Simulation summary

hexagonal La2O3 [P-3m1], V_O–H_i pair, charge -2, spin 3/2, on the O site with 4 La at a mean 2.39 Å, about C3v symmetry, nucleus: La with 1 H at 2.33 Å and 6 O at 2.37 to 2.90 Å, 3.78 Å from the atom with the most spin, mean of 3 alike | PBEsol on HSE06 geometries (remark: hardly checked against measurements for such a metal; the ground state is unsure; the orbital term is left out, and may be large; the isotropic part lacks core polarization) | isotropic part of the ¹³⁹La hyperfine tensor 73.1 MHz | anisotropic ¹³⁹La hyperfine coupling constant b (A∥ = a + 2b) 5.93 MHz